Computed values

HISS gives an N dangling bond (backed by two Si) near the interface of nitrided SiO2 on Si(001) (2.0 Å into the amorphous SiO2 from interface 2, Fermi level at the VBM of Si, against H2 molecules) (remark: one site in one model; not checked against measurements) a formation energy starting from the H-saturated site, charge state q = 0 of 2.96 eV and a formation energy starting from the H-saturated site, charge state q = -1 of 3.01 eV.
HISS gives a Ge dangling bond (backed by three Ge) near the interface of GeO2 on Ge(001) (0.8 Å into the Ge from interface 1, Fermi level at the VBM of Ge, against H2 molecules) (remark: one site in one model; not checked against measurements) a formation energy starting from the H-saturated site, charge state q = +1 of 1.19 eV, a formation energy starting from the H-saturated site, charge state q = 0 of 0.89 eV and a formation energy starting from the H-saturated site, charge state q = -1 of 1.20 eV.
r²SCAN gives a trivalent silicon defect bonded to two Si atoms and one O atom near the interface of La-doped HfO₂/SiO₂ on Si(001) (0.5 Å into the Si from interface 1, the upper (001) face of Si against SiO2, Fermi level at the VBM of Si, against H2 molecules) (remark: one site in one model; not checked against measurements) a formation energy starting from the H-saturated site, charge state q = +1 of 1.38 eV, a formation energy starting from the H-saturated site, charge state q = 0 of 1.32 eV and a formation energy starting from the H-saturated site, charge state q = -1 of 2.18 eV.
HISS predicts that a near-interface C dangling bond (top-layer C_Si, three C–C back bonds) in model 4 of polar-face 4H-SiC/SiO₂ (1.1 Å into the 4H-SiC from interface 1, the Si face, (0001), of 4H-SiC against SiO2, Fermi level at the VBM of 4H-SiC, against H2 molecules) (remark: one site in one model; not checked against measurements) has a formation energy starting from the H-saturated site, charge state q = +1 of 0.21 eV, a formation energy starting from the H-saturated site, charge state q = 0 of 1.87 eV and a formation energy starting from the H-saturated site, charge state q = -1 of 5.82 eV.